GaAl6As6Sb (space group R3m)
functional: PET-OMat-S+D3(BJ) (machine-learned potential)
remark: without LO-TO splitting
ω_max(Γ): 385 cm^-1

Cd2Zn2S3Te (space group P3m1)
functional: PBE+D3
min. optical phonon freq. at Γ (imag. as negative): 20.26 cm^-1

SnSi2Ge3 (space group Imm2), ε_[001] = +0.5%, uniaxial
functional: optB88-vdW
strain energy Es: 0.163 meV/atom
uniaxial normal stress (compression negative): 0.408 GPa

Ag3AsSe3 (space group R3c), +2.25% biaxial strain in the (0001) plane
functional: DFT-PBEsol
strain energy Es: 2.596 meV/atom
mean biaxial stress (tension positive): 1.015 GPa

Pt4AgAuIn2 (space group P4/mmm)
functional: PET-OMat-S (machine-learned potential)
single-crystal elastic constant C44: 60.14 GPa

In2Ga2SeTe3 (space group Fmm2), -1.2% (001) biaxial strain
functional: DFT-PBE
mean atomic volume: 30 Å^3/atom

ZrSiO4 (space group F-43m)
functional: SevenNet-l3i5 (machine-learned potential)
min. optical phonon freq. at Γ (imag. as negative): 52.36 cm^-1

ordered Ge0.5Si0.5C (space group P-4m2)
functional: DFT-PBE
ΔEf: 0.1 eV per atom

Na2SiO3 (space group Cmc21), -1.2% biaxial strain in the (010) plane
functional: PBEsol+D3
remark: doubtful
mh* (harmonic average over directions): 3.193 m0

In5P2AsN2 (space group Cm)
functional: PET-OMAD-S (machine-learned potential)
elastic Debye temperature θD: 294.2 K

Pb2HfNbO6 (space group P4/mmm)
functional: AM05+U
calculated band gap: 0.0 eV

Cd2Sn2S3Te (space group Pmmm)
functional: DFT-r2SCAN
cell parameter a: 4.059 Å
unit-cell edge length b: 5.880 Å
unit cell dimension c: 8.138 Å
density: 5.865 g/cm³
average distance from each atom to its closest neighbor: 2.833 Å